Calculated properties

chalcopyrite CdSnAs2 (I-42d), P substituting for As, 1 in 20
functional: DFT-HSE06
remark: doubtful: it includes the strain energy of another functional's geometry
ΔE<sub>sub</sub>: 0.02 eV

Ga<sub>3</sub>PAsSb (Pm, no. 6), point defect Si<sub>Ga</sub> (site 6 of 6), 1/12 substitution
functional: DFT-HSE06
remark: doubtful: it includes the strain energy of another functional's geometry
ΔE<sub>sub</sub>: 1.68 eV

Ti<sub>3</sub>Si (Cmcm, no. 63), point defect As<sub>Si</sub>, 1/8 substitution
functional: DFT-HSE06
remark: doubtful: the cells may differ in a second way, such as a distortion that only some of them made, so their differences needn't come from the stated change
ΔE<sub>sub</sub>: -1.02 eV

Zn2Mo3O8 (P63mc), Pb substituting for Mo, 1 in 6
functional: r2SCAN+rVV10
remark: doubtful: the cells may differ in a second way, such as a distortion that only some of them made, so their differences needn't come from the stated change
ΔE<sub>sub</sub>: 5.04 eV